Calculated properties

At the rev-vdW-DF2 level, WV2S2Se4 (space group P3m1, trigonal) (ferromagnetic order) shows a net spin moment of 0.19 μB/atom.